DFT results

When polar o-ZrO2 with 3.12% of the cations replaced by Ba and 1.56% of the O sites left vacant as compensation (film constrained in plane to the (001) net of the polar phase, biaxially strained by +1%, own lowest-energy orientation, alloy modeled by one Zr31BaO63 SQS) is calculated with r2SCAN+rVV10 (remark: not checked against measurements), the pseudocubic lattice parameter, shortest axis is 5.043 Å, the middle pseudocubic lattice parameter is 5.113 Å and the longest pseudocubic lattice parameter is 5.344 Å.
We ran DFT (r2SCAN) on Gd-doped monoclinic ZrO2 (P21/c) with Gd on 6.25% of cation sites and charge-compensating vacancies on 1.56% of O sites (film constrained in plane to the (001) net of the polar phase, biaxially strained by -2%, own lowest-energy orientation, alloy modeled by one Zr30Gd2O63 SQS) (remark: not checked against measurements) and found that its pseudocubic lattice parameter, shortest axis is 4.997 Å, its middle pseudocubic lattice parameter is 5.186 Å and its longest pseudocubic lattice parameter is 5.448 Å.